r²SCAN run on Si→C substitution at the coincident-site-lattice interface of C54 TiSi₂(001) and cubic 3C-SiC(111) (Si-terminated), substituting on the most compressed Si site, one solute atom per 0.59 nm², matched at 3:7 surface cells, rotated by 10.7°, SiC strained by 1.6% and 1%, with a the shortest axis and c the longest (remark: not checked against measurements; an idealized interface, with no sites tried inside the SiC) finished: segregation energy from its most stable form, off the lattice sites beside an empty Si site, in bulk TiSi2 (negative if bound) = -1.18 eV
r2SCAN with half a core hole run on amorphous InZnO_x (In/Zn = 5/1), O atom (neighbours In at 2.08 Å (which has 6 O), In at 2.09 Å (5 O), In at 2.12 Å (6 O), In at 2.53 Å (7 O)), pristine structure from quench run 6, 1 eV line broadening, absolute energy scale set by the measured peak of ZnO (remark: such values missed their lab check; a learned potential made the glass) finished: oxygen K-edge photoabsorption onset (defined by σ reaching 0.25 Mb) = 531.26 eV, absorption-weighted mean photon energy ⟨E⟩ at the O K edge from 528 to 548 eV = 538.58 eV, location of the 1st of 2 maxima in the O K-edge absorption cross-section = 533.4 eV, O K-edge absorption peak energy (2nd of 2 peaks) = 538.1 eV
r²SCAN run on amorphous oxide with a metal composition of In:Ga:Zn = 2:3:1, O atom (bonded to 2 In and 1 Ga; to 2 In, 1 Ga and 1 Zn without the defect; 2.96 Å from the defect) at an O vacancy (charge 0; the missing O was bonded to 3 In and 1 Ga; nearest metals In at 1.7 Å, In at 2.3 Å, Ga at 2.5 Å, Ga at 2.8 Å and In at 2.8 Å) (remark: not checked against measurements; a learned potential made the glass; with the core hole its sign may differ) finished: initial-state contribution to the O 1s binding energy shift from the average over O atoms in the defect-free film = -0.43 eV, defect-induced initial-state shift in the O 1s binding energy of the same atom = 0.04 eV
HSE06 run on beta-silicon nitride [P6₃/m], C(Si), total magnetic moment 1 μB for q = +1 and 0 μB for q = 0 (remark: such energies were too low in their lab check) finished: Eem^vert (e⁻ capture, initial q = +1) = 3.65 eV, vertical absorption energy for exciting a valence band electron to the defect at charge +1 = 2.11 eV